First-principles data

## hexagonal In2GaAlO6 (P-6m2, No. 187), (0001)-plane biaxial strain: -1.5%
GW (G0W0@PBE) results
theoretical E_gap: 3.26 eV

## monoclinic TaNbO5 (Pm, No. 6), +2% [001] uniaxial strain
LDA results
remark: doubtful
conduction-band effective mass: 0.64 m_e

## monoclinic Li2TaNbO6 (C2, No. 5)
r2SCAN results
a-axis length: 5.050 Å
cell parameter along the b axis: 9.625 Å
length of lattice vector c: 5.037 Å
density ρ: 5.331 g/cm3
average nearest-neighbor distance: 1.981 Å
β angle of the conventional unit cell: 102.4 deg

## rhombohedral Ni4AuCuSn2 (R-3m, No. 166)
revPBE results
theoretical E_gap: 0.00 eV

## monoclinic Mo4SSe6Te (Pm, No. 6), uniaxially strained by +4.5% along [010], zero transverse strain
PBE+D3(BJ) results
average nearest-neighbor distance: 2.512 Å
shortest center-to-vertex distance in the S coordination polyhedron: 2.396 Å
distance from sulfur to the furthest atom in its first coordination sphere: 2.440 Å

## trigonal TiSnTe (P3m1, No. 156)
PBE results
remark: without LO-TO splitting
highest-frequency Γ mode without LO–TO splitting: 273 cm^-1

## MgCd2S2Se (P3m1)
PBE results
formation energy from the elements: -0.87 eV/atom

## NiHI (P63/mmc), -0.75% uniaxial strain along [0001]
PET-OMAD-S (machine-learned potential) results
average volume per atom: 16.8 A^3/atom

## La2CF (R-3m)
SevenNet-l3i5 (machine-learned potential) results
bulk modulus B0: 74 GPa

## Cd4S3Se (P3m1), -1.5% biaxial strain in the (0001) plane, other dimensions held
PET-OMat-S (machine-learned potential) results
strain energy Es: 4.525 meV/atom
average in-plane stress (σxx + σyy)/2 (tensile > 0): -1.842 GPa

## hexagonal titanium aluminide (P-6m2, No. 187), (0001)-plane biaxial strain: -3%
LDA results
D(E) averaged from about 0.2 eV below to about 0.2 eV above EF: 1.016 states/eV per atom
average vF: 3.386 10⁵ m/s
average in-plane stress (σxx + σyy)/2 (tensile > 0): -8.013 GPa

## Li2HfN2 (P-3m1)
GW (G0W0@PBE) results
theoretical E_gap: 2.72 eV